Calculated properties

barium copper gold phosphide Ba2Cu3AuP8 (C2)
functional: DFT (PBEsol)
volume: 20.4 Å³/atom